First-principles data

Within r2SCAN, the (100) surface of GdPd2Si (Pnma) (ending in Gd over Si) is found to have a surface formation energy of 1.51 J/m^2. Mg on Ga's site in defect chalcopyrite ZnGa2Te4 (I-4) (site 2c at 0 0.5 0.25, in the growth that favours it most) was studied in r2SCAN+rVV10 with HSE06 band edges, where its ΔEf(q = 0) with the Fermi energy at the VBM equals 1.08 eV and its ΔEf(q = -1) with the Fermi energy at the VBM equals 1.13 eV. A (01-12)-oriented surface of B6P (R-3m, no. 166) (B termination above 2 B) was studied in r2SCAN, where its energy of filled surface states above the top of the valence band equals 0.45 eV and its half the trace of the surface stress tensor (tensile positive) equals -0.8 N/m. In vacancy in CuAu-ordered InAlAs2 (P-4m2) (in the growth that favours it most) was studied in r2SCAN+rVV10 with HSE06 band edges, where its ΔEf(q = -1) with the Fermi energy at the VBM equals 3.52 eV, its ΔEf(q = -2) with the Fermi energy at the VBM equals 4.26 eV and its ΔEf(q = -3) with the Fermi energy at the VBM equals 5.41 eV. Within r2SCAN, the (010) surface of LiSm2OsO6 (P21/c) (ending in O over O, from the bulk band edges) (remark: 4f levels left out) is found to have an electron affinity (EA) of 4.19 eV. Within r2SCAN+rVV10 with HSE06 band edges, a H interstitial in Sr4BiI5 (C2/m, no. 12) (in the growth environment that most promotes this defect) (remark: further charges may be stable) is found to have a ΔEf(q = +1) with the Fermi energy at the VBM of 0.93 eV and a ΔEf(q = -1) with the Fermi energy at the VBM of 2.17 eV. A (100)-oriented surface of Sr2CuGaO3S (P4/nmm, no. 129) (Sr2CuGaO3S termination above Sr2CuGaO3S) was studied in r2SCAN, where its outward displacement of the outermost Cu atoms relative to the slab centre equals -0.35 Å, its outward displacement of the outermost Ga atoms relative to the slab centre equals -0.09 Å and its outward displacement of the outermost S atoms relative to the slab centre equals 0.15 Å. Within r2SCAN+rVV10 with HSE06 band edges, Te replacing Sb in RbSb2 (C2/m, no. 12) (crystallographic site 4i, (x, y, z) = (0.43, 0, 0.18)) is found to have a zero-phonon transition energy for hole capture by the q = -1 defect of 0.45 eV, a relaxation energy for hole capture in charge state -1 of 0.32 eV, a mean phonon energy ħω for hole capture at q = -1 of 5 meV, a Huang–Rhys factor S (lower bound, hole capture, q = -1) of 61.3 and a classical barrier ΔEb for non-radiative hole capture in the -1 charge state of 0.01 eV. A pair made of As replacing Si and F replacing O in alpha-quartz SiO2 (P3221, no. 154) was studied in HSE06, where its metastable (-/2-) level relative to the valence band maximum equals 6.43 eV and its metastable (-/2-) level's depth below the conduction band minimum equals 1.35 eV. Within r2SCAN with HSE06 band edges, vanadium replacing Li in Na2Li(NH2)3 (P42/m, no. 84) (remark: further charges may be stable) is found to have a no. of unpaired e⁻ (charge +3) of 1, a no. of unpaired e⁻ (charge +2) of 2, a no. of unpaired e⁻ (charge +1) of 3 and a no. of unpaired e⁻ (charge 0) of 4. I replacing Se in BiSe2 (C2/m, no. 12) (crystallographic site 4i, (x, y, z) = (0.31, 0, 0.38)) was studied in HSE06, where its (+/0) level relative to the valence band maximum equals 0.79 eV and its (+/0) level's depth below the conduction band minimum equals 0.00 eV. Within r2SCAN, ZrNiSb (Pnma, no. 62) is found to have a Fermi-level DOS including spin-orbit effects of 0.48 per eV per atom. Within HSE06, the Te vacancy in Ba2OTe (P4/nmm, no. 129) is found to have a (2+/+) level relative to the valence band maximum of 1.63 eV, a (2+/+) level's depth below the conduction band minimum of 0.98 eV, a (+/0) level relative to the valence band maximum of 2.52 eV and a (+/0) level's depth below the conduction band minimum of 0.09 eV. Within r2SCAN, a (021)-oriented surface of GaAl7N8 (Cm, no. 8) (Al4N4 termination above GaAl3N4, from the bulk band edges) is found to have an electron affinity (EA) of 1.67 eV. Within PBE0, Nb on Hf's site next to a vacancy of Hf in monoclinic HfO2 (P21/c) (remark: Nb_Hf–v_Hf can rearrange into a lower defect; v_Hf(-4) may not be converged) is found to have an association energy ((Nb_Hf-V_Hf)′′′ formed from Nb_Hf^• + V_Hf′′′′, > 0 is attractive) of 1.42 eV. A (101)-oriented surface of GdZnAsO (P4/nmm, no. 129) (As termination above ZnO, from the bulk band edges) was studied in r2SCAN, where its electron affinity (EA) equals 3.49 eV. Within r2SCAN, a (010)-oriented surface of SrCaPd2Sn4 (Amm2, no. 38) (SrCaPd2Sn4 termination above SrCaPd2Sn4) is found to have a surface formation energy of 0.84 J/m^2. Sn replacing As in Rb2AgAs3Se6 (P21/c, no. 14) (4e site (0.34, 0.54, 0.37)) was studied in HSE06, where its (+/0) level relative to the valence band maximum equals 0.33 eV, its (+/0) level's depth below the conduction band minimum equals 1.81 eV, its (0/-) level relative to the valence band maximum equals 0.76 eV and its (0/-) level's depth below the conduction band minimum equals 1.38 eV. Within HSE06, Mg replacing Ga in BaGa2Si2O8 (C2/c, no. 15) (frac. coords [0.13, 0.43, 0.89], Wyckoff symbol 8f) (remark: further charges may be stable) is found to have a (0/-) level relative to the valence band maximum of 1.07 eV and a (0/-) level's depth below the conduction band minimum of 4.93 eV. Within r2SCAN, the (10-10) surface of C40 CrSi2 (P6222) (ending in half a plane of Si over Si, from the bulk band edges) is found to have an ionization potential of 4.57 eV. Within HSE06, a (100)-oriented surface of TiSe3 (P21/m, no. 11) (Se termination above Se and Ti, from the bulk band edges) is found to have an electron affinity (EA) of 4.40 eV. Hf replacing Er in zircon-type ErPO4 was studied in r2SCAN with HSE06 band edges, where its number of unpaired electrons outside 4f shells in charge state +1 equals 0.00, its number of unpaired electrons outside 4f shells in charge state 0 equals 1, its number of unpaired electrons outside 4f shells in charge state -1 equals 0.00, its number of unpaired electrons outside 4f shells in charge state -2 equals 1 and its number of unpaired electrons outside 4f shells in charge state -3 equals 0.00. Within r2SCAN, a (001)-oriented surface of LiCa2InGe2 (Pnma, no. 62) (LiCaGe termination above In) is found to have a surface formation energy of 0.81 J/m^2. Within r2SCAN with HSE06 band edges, Al replacing Zn in ZnBeSe2 (I-42d, no. 122) (in the growth environment that most promotes this defect) is found to have a ΔEf(q = +1) with the Fermi energy at the VBM of -1.52 eV and a ΔEf(q = -1) with the Fermi energy at the VBM of 4.77 eV. Within HSE06, Li replacing Sr in Sr2SmSbO6 (P21/c, no. 14) (remark: further charges may be stable; 4f levels left out) is found to have a (+/-) level relative to the valence band maximum of 0.70 eV and a (+/-) level's depth below the conduction band minimum of 4.93 eV. GeSb2Se4 (R-3m, no. 166) was studied in r2SCAN+rVV10, where its electron affinity of an isolated layer equals 4.66 eV, its monolayer thickness excluding van der Waals radii equals 10.10 Å, its monolayer strain on release from the crystal equals -0.2 %, its interlayer distance in the bulk crystal equals 12.89 Å and its distance of closest approach between atoms of different layers equals 3.65 Å. A (03-1)-oriented surface of CrV3Se6 (P-1, no. 2) (CrV3Se6 termination above CrV3Se6) was studied in r2SCAN, where its on-site magnetic moment μ of the outermost V atoms equals 1.67 μ_B and its on-site magnetic moment μ of the outermost Cr atoms equals 3.39 μ_B. Within r2SCAN+U+rVV10, Mn3Cl7F (Cm, no. 8) is found to have a Mn–F nearest-neighbor distance of 2.13 Å and a Mn–Cl nearest-neighbor distance of 2.29 Å. A (110)-oriented surface of CaZnO2 (Pna21, no. 33) (ZnO termination above ZnO, from the bulk band edges) was studied in r2SCAN, where its electron affinity (EA) equals 4.03 eV. Within DD-RSH-CAM, Li replacing Y in cubic Y2O3 (Ia-3, no. 206) (on the 8a site, fractional coordinates 0, 0, 0) is found to have a free-to-bound emission linewidth at 300 K (electron capture in charge state -1) of 0.72 eV. A H interstitial in Sr2TiO(PO4)2 (Cc, no. 9) was studied in r2SCAN with HSE06 band edges (remark: further charges may be stable), where its zero-phonon transition energy for hole capture by the q = 0 defect equals 3.45 eV, its relaxation energy for hole capture in charge state 0 equals 1.01 eV, its mean phonon energy ħω for hole capture at q = 0 equals 89 meV, its Huang–Rhys factor S (lower bound, hole capture, q = 0) equals 11.3, its classical barrier ΔEb for non-radiative hole capture in the 0 charge state equals 1.47 eV and its free-to-bound emission peak (radiative hole capture, initial q = 0) equals 2.44 eV. Within PBE0, C on Si's site next to interstitial O in beta-Si3N4 (P63/m) (remark: C_Si–O_i(+2) can rearrange into a lower defect; C_Si–O_i can rearrange into a lower defect; the host may rearrange around C_Si–O_i(+2)) is found to have an association energy ((C_Si-O_i)^•• formed from C_Si^• + O_i^•, > 0 is attractive) of 1.18 eV.